DFT results

[harmonic transition-state theory on optB88-vdW//rev-vdW-DF2] H atom transfer from adsorbed CH3CHCH2 to the Al-terminated Ni2Al3(10-11) surface, leaving CH3CCH2* (remark: the same calculation in rev-vdW-DF2 missed its lab check on barriers): decadic logarithm of the forward rate coefficient in s⁻¹ at 200 °C = 1.5, decadic logarithm of the forward rate coefficient in s⁻¹ at 300 °C = 3.6, decadic logarithm of the forward rate coefficient in s⁻¹ at 400 °C = 5.0, log10(k_rev/s⁻¹) at 300 °C, per site at unit coverages = 5.9, log10 of the reaction probability per incident gas molecule at 300 °C = -0.2
[rev-vdW-DF2] gaseous Fe(C17H23)2 (C17H23 has SMILES CC(C)(C)c1c[c-](C(C)(C)C)c2ccccc12), from the P21/c crystal, 4 f.u. per primitive cell: electric dipole moment = 0.62 D, d_avg(Fe–C) = 2.090 Å
[HISS] low quartz (SiO2), defect pair of a vacant oxygen site and a vacant oxygen site (Va_O–Va_O), total spin moment of 0 μB in the +2 charge state and 1 μB in the +1 charge state (remark: one charge is never the lowest (negative U); an unsure charge correction; the carrier changes its orbital on the way; such barriers missed their lab check, and real ones can be far lower): height of the crossing point above the initial-state minimum in the configuration coordinate diagram, hole capture at q = +1 = 1.50 eV, Marcus barrier for hole capture in charge state +1 = 0.89 eV
[PBEsol] a 3-atom Mo cluster on bare IrO2(110), lowest form found, unreacted with the surface (remark: the same calculation in r2SCAN+rVV10 missed its lab check; may include a change of the surface itself; rests on an intact structure that is metastable against reacting with the surface; the thin slab distorts): Eb/n relative to isolated adatoms (positive = attractive) = 0.54 eV, binding energy of one atom to the rest of the adsorbed cluster, relative to an isolated adatom (positive if bound) = 0.35 eV, energy per metal atom referenced to the bulk phase of the metal = 0.93 eV, average binding energy per atom of the supported cluster, free-atom reference (positive = bound) = 6.19 eV
[RPBE] Ru substituting for Al at the coincidence interface of Al3Sc(111) with Ru(0001), Γ = 1/0.87 atoms/nm², 3:13 interface supercell, twisted by 16.1°, Ru lattice strained 2.7% and 2.7% (remark: not checked against measurements; an idealized interface, with no sites tried inside the Ru): ΔE_seg for the lowest-energy segregation site, bulk Al3Sc substitutional reference (negative = attractive) = 0.10 eV
[HSE06] Ga dangling bond with three N back-bonds plus an added Br atom near the interface between SiO2 and the polar faces of GaN, 0.7 Å from the SiO2/Ga-face GaN(0001) interface (interface 1), on the GaN side (remark: one site in one model; the site was built around H, so may be tight; a lower structure may be missing; the passivant doesn't stay bonded at the defect; the defect moves or rebonds away from this site; not checked against measurements): ΔE(passivation) with Br2 molecules as the source or sink of atoms, for εF at midgap in GaN (negative values exothermic) = -0.45 eV, passivation energy using HBr, liberating 1/2 H2, negative when exothermic, with EF at gap centre of GaN = 0.10 eV
[rev-vdW-DF2] HCOO adsorbed on Ir(111) precovered with 2.9 CH2CHCH2 per nm², 1.03 nm² cell: total net Bader charge summed over the adsorbate atoms = -0.55 e, adsorption-induced work function change = -0.06 eV, highest harmonic vibrational frequency of the adsorbate = 2930 cm-1
[DD-RSH-CAM + a hydrogenic model with r²SCAN's band mass] ordered InAs0.25P0.75 (P-43m), interstitial potassium atom (K_i), ordered phase of the alloy (remark: a lower state may be missing; this method missed its lab check): donor level (+/0) above Ev = 1.18 eV, donor level (+/0) below Ec = 0.00 eV
[RPBE on rescaled rev-vdW-DF2 geometries] Pd in place of one Ti atom 1.3 Å below the Al-terminated γ-TiAl(110) surface, indices of the four-atom cell (remark: the same calculation in rev-vdW-DF2 missed its lab check on pure metals): reaction energy ΔE for host + Pd(s) → Pd-substituted host + Ti(s) = -0.62 eV, energy change on moving the impurity to this site from an equivalent site 4.2 Å below the surface = -0.20 eV
[HISS] interstitial hydrogen near the interface between Al2O3 and Ge(001), d = 6.8 Å into Ge, interface 2, lower Ge (001)/Al2O3, q = +1: bonded to 2 Ge, q = -1: bonded to 1 Ge (remark: one site in one model; shallow levels aren't counted): stable charge state at the Ge VBM = 1 e, thermodynamically stable charge state for EF at the Ge CBM = -1 e
[optB86b-vdW on r²SCAN geometries] RuAl (Pm-3m), beryllium impurity atoms dissolved, chemical potentials bounded by the elemental phases or spontaneous vacancy formation, competing compounds not considered (remark: the same calculation in r2SCAN missed its lab check; this route is in doubt): activation energy for Ru-vacancy-mediated diffusion at equilibrium under Ru-rich conditions, referenced to the most stable site = 4.47 eV, equilibrium activation energy for diffusion by the Al vacancy mechanism, relative to its most stable site (Ru-rich limit) = 5.29 eV, equilibrium activation energy for diffusion by the Ru vacancy mechanism, relative to its most stable site (Al-rich limit) = 2.47 eV, activation energy for Al-vacancy-mediated diffusion at equilibrium under Al-rich conditions, referenced to the most stable site = 8.31 eV
[r²SCAN ΔSCF on r²SCAN+rVV10 geometries] clean Al(111), Si atom (bonded to 2 H and 2 I, and to Al of the surface) of intact adsorbed SiH2I2, adsorbed at a surface density of 0.91 × 10¹⁴ per cm² (remark: not checked against measurements): vacuum-referenced Si 2p3/2 binding-energy shift (work function of the adsorbate-free surface added) vs. gas-phase SiH2I2 (Si bonded to 2 H and 2 I) = -3.99 eV, Si 2p3/2 core-level shift excluding final-state screening (vs. Si coordinated to 2 H and 2 I in SiH2I2 gas, adsorbate-free substrate work function added) = -1.53 eV, final-state (screening) part of the Si 2p3/2 shift (relative to Si bonded to 2 H and 2 I in gaseous SiH2I2, after adding the adsorbate-free surface's work function) = -2.46 eV